DFT results

V2PdAsS4 (P312) was studied in PET-MAD-S 1.6 (machine-learned potential), where its lowest zone-center optical phonon frequency (negative if imaginary) equals -113.5 cm-1.
Within r2SCAN, a sheet of NbMoS4 (+1% biaxial strain in its plane) is found to have an electron work function of 6.20 eV.
Within HSE06, AuLiRb₂H₆ (I4/mmm, tetragonal) is found to have a calculated band gap of 3.33 eV.
ordered In₀.₂Al₀.₈P₀.₈Sb₀.₂ (R3m, rhombohedral) ((0001)-plane biaxial strain: +2%) was studied in HSE06, where its unit-cell parameter a equals 4.104 Å, its unit cell dimension c equals 48.87 Å, its volumetric mass density equals 3.274 g cm⁻³, its mean NN distance equals 2.405 Å, its minimum first-shell distance around Sb equals 2.585 Å and its first-shell Sb bond distance (max.) equals 2.804 Å.
GaYAg₂GeO₆ (C2, monoclinic) (at 3 gigapascals) was studied in PBEsol, where its calculated direct gap Eg,dir equals 1.487 eV.
PtNb (P4/nmm, tetragonal) (in the NbCu lattice) was studied in PBEsol, where its D(E) averaged from about 0.2 eV below to about 0.2 eV above EF equals 0.622 states/eV per atom, its GH equals 80.78 GPa, its VRH-averaged elastic modulus E equals 225.5 GPa, its single-crystal elastic constant C11 equals 410.5 GPa, its single-crystal elastic constant C12 equals 393.0 GPa and its single-crystal elastic constant C13 equals 265.4 GPa.
Within r2SCAN, PdPtNi2Si4 (P1) is found to have a D(E) averaged from about 0.4 eV below to about 0.4 eV above EF of 0.295 states/eV per atom.
Within v2-sregTM, NiPtFe₂N (P4/mmm, tetragonal) (at 15 gigapascals) is found to have a magnetic moment of 1.22 μ_B/atom.
Within r2SCAN, ordered Mg₀.₅Zn₀.₅ZrPt₂ (R3m, rhombohedral) (R3m-ordered, unlike-pair fraction 50%) is found to have a volumetric mass density of 12.69 g cm⁻³ and a mean NN distance of 2.745 Å.
Within r2SCAN, Co2Ga3 (P-3m1) (+1% uniaxial strain along [0001]) is found to have a unit-cell parameter a of 3.980 Å, a unit cell dimension c of 4.891 Å, a volumetric mass density of 8.094 g cm⁻³, a mean NN distance of 2.415 Å, a minimum first-shell distance around Ga of 2.396 Å and a first-shell Ga bond distance (max.) of 2.899 Å.
AlInMgTe₄ (I4̄, tetragonal) was studied in PBEsol, where its hole effective mass (harmonic mean over directions) equals 0.275 m0, its GH equals 15.04 GPa, its VRH-averaged elastic modulus E equals 38.16 GPa, its single-crystal elastic constant C11 equals 38.68 GPa and its single-crystal elastic constant C12 equals 20.85 GPa.
Within HSE06, LiGeP (R3m, rhombohedral) is found to have a calculated direct gap Eg,dir of 2.042 eV and a hole effective mass (harmonic mean over directions) of 0.422 m0.
Within PBEsol, Pt₂GeSi₂ (P6₃/mmc, hexagonal) is found to have a formation energy per atom of -0.54 eV per atom.
ordered GaTe₀.₂₅Se₀.₇₅ (Cm, monoclinic) (+2.4% strain along [010], no Poisson relaxation) was studied in rev-vdW-DF2, where its me* equals 0.08 m0.
CdZnMg₄O₆ (C2, monoclinic) ([010] axis strained uniaxially by +1%) was studied in r2SCAN, where its hole effective mass (harmonic mean over directions) equals 0.957 m0, its strain energy equals 0.744 meV atom⁻¹ and its uniaxial stress (tension positive) equals 2.514 GPa.
Within HSE06, SnPd₅As₂ (Immm, orthorhombic) (in the Ni₅SnAs₂ lattice) is found to have a D(E) averaged from about 0.2 eV below to about 0.2 eV above EF of 0.299 states/eV per atom.